{"compound": "yttrium gold germanide YAuGe", "space_group": "P6_3mc, No. 186", "system": "(11-20) facet, t_film = 8.9 Å", "method": "DFT-PBE", "remark": "doubtful", "N(E) within ~0.2 eV of EF [states/eV per atom]": 0.282}